Crystal  Symmetry  Case  Theory  Result
In2SbGaAlAs5  Cm  -  SevenNet-0 (machine-learned potential)  min. optical phonon freq. at Γ (imag. as negative) 34.53 1/cm
HfIn2  P4/mmm  -  HSEsol  min. optical phonon freq. at Γ (imag. as negative) 66.52 1/cm
ScBiO3  Cc  -  PBEsol  min. optical phonon freq. at Γ (imag. as negative) 23.10 1/cm; ⟨ε_∞⟩ 5.977; zero-frequency electronic refractive index (directional average) 2.445
Ga7As4Sb3  R3m  pressure: 8 GPa  PBEsol  min. optical phonon freq. at Γ (imag. as negative) 26.39 1/cm
BaCuZnSn  R3m  -  SevenNet-0 (machine-learned potential)  min. optical phonon freq. at Γ (imag. as negative) 35.91 1/cm
AgAl2S3I  Cm  using the AgGa2S3I cell parameters  PBEsol  min. optical phonon freq. at Γ (imag. as negative) 28.37 1/cm
BiYF6  Fm-3m  -  r2SCAN  min. optical phonon freq. at Γ (imag. as negative) 12.56 1/cm; ⟨ε_∞⟩ 2.131; zero-frequency electronic refractive index (directional average) 1.460; n_e − n_o 0.000
Cs2PdBr3Cl  Amm2  -  LC-ωPBE  min. optical phonon freq. at Γ (imag. as negative) 48.67 1/cm